Formula & Case & Theory & Remark & Core-level Rh 3d5/2 binding energy (from the Fermi level, calibrated to one measured line) [eV] & Core-level Rh 3d5/2 binding-energy shift (relative to the substrate's own line) [eV] & Initial-state part of the Rh 3d5/2 shift (relative to the substrate's own line) [eV] & Final-state (screening) part of the Rh 3d5/2 shift (relative to the substrate's own line) [eV] \\
\hline
clean Rh(111) surface & surface Rh atom (bonded to 9 Rh, and to Cl of the adsorbate; level with the adsorbate-free surface's top heavy atom; one of 6 alike) beside reacted WCl6 (split into Cl5W (on Rh) and Cl (on Rh)), coverage 1.01 per nm² & r2SCAN ΔSCF on r2SCAN+rVV10 geometries & its lab check passed, but had no case like this; other products may be lower & 306.88 & -0.34 & -0.41 & 0.07 \\